Simulation summary

compound & method & remark & result \\
\hline
amorphous silicon-nitrogen-hydrogen (32 at.% Si, 38 at.% N and 30 at.% H, 2.261 g/cc) & r²SCAN+rVV10 & a learned potential made the glass; this method failed its lab check; its conductivities tend to be low & Allen-Feldman thermal conductivity (100 K) 0.337 W/(m K); Allen-Feldman thermal conductivity (150 K) 0.508 W/(m K); Allen-Feldman thermal conductivity (200 K) 0.637 W/(m K); Allen-Feldman thermal conductivity (250 K) 0.736 W/(m K); Allen-Feldman thermal conductivity (400 K) 0.921 W/(m K); Allen-Feldman thermal conductivity (500 K) 0.988 W/(m K) \\
a-Hf0.56Zr0.39Ti0.05Ox & r²SCAN+rVV10 & a learned potential made the glass & harmonic heat capacity (500 K) 0.393 J/(g K); harmonic heat capacity (600 K) 0.406 J/(g K) \\